Computed values

- tetragonal Fe₈Co₃Pt (space group I4/mmm): r2SCAN volume 12 A^3/atom
- Pd3S8 (space group R-3), (21-31) surface: r2SCAN surface formation energy 0.4 J m-2